{"formula": "InB2PAs2", "sg": "P3m1", "case": "C at the B position (next to 4 As), substituted fraction x = 1/8", "xc": "GGA-PBEsol", "ΔE_sub [eV]": 2.7}
{"formula": "HfZrCl8", "sg": "P2", "xc": "PBE+D3(BJ)", "remark": "doubtful", "average electron effective mass [m_e]": 6.03}